With r²SCAN, we obtain for Cs₂BaTa₂O₇ (I4/mmm) a volume of 16.5 Å³/atom.

With r²SCAN, we obtain for Na₃Y₂PuO₆ (C2/m) a volume of 14.2 Å³/atom.

Calculations on Ba₂CdBiSb (Cmc2₁) with r2SCAN+rVV10 yield a volume of 38.6 Å³/atom.

Calculations on Ba3As2O (Pbam) with r2SCAN+rVV10 yield a volume of 28.6 Å³/atom.

Calculations on Hf4RuRh3 (I4/mmm) with r²SCAN yield a volume of 17.1 Å³/atom.

With r²SCAN, we obtain for Cs₃Na₂LaF₉ (P3̄m1) a volume of 19.3 Å³/atom.

With r²SCAN, we obtain for Cs₂GeTe₃O₁₂ (R3̄m) a volume of 14.2 Å³/atom.

Calculations on Y₄GaSbN (Cmcm) with r²SCAN yield a volume of 24.1 Å³/atom.